Formula  Symmetry  Method  Remark  Result
Pb3Ge2Sn  Imm2, #44  r2SCAN  without LO-TO splitting  highest-frequency Γ mode without LO–TO splitting 208 1/cm
Pb3Bi2Te6  R-3m, #166  rVV10  -  ΔHf -0.32 eV/atom